a-InGaZnO₄ obtained at a quenching rate of 270 K ps⁻¹, In atom (bonded to 5 O; 2.82 Å from the defect) at interstitial H (charge -1; as a hydroxyl; nearest metals Ga at 2.4 Å, In at 2.5 Å, Zn at 2.5 Å, In at 2.8 Å and In at 2.8 Å) | r²SCAN (remark: not checked against measurements; a learned potential made the glass; metals trap two of the electrons, and in HSE06 such forms are almost never as stable as charge +1; includes a lasting rearrangement of the glass; without the cell's charged background, about 0.2 eV higher per unit of positive charge; with the core hole its sign may differ) | initial-state In 1s core-level shift (CLS) from the mean In binding energy in the defect-free film: -0.15 eV | initial-state In 1s core-level binding energy shift relative to the same atom in the defect-free structure: -0.19 eV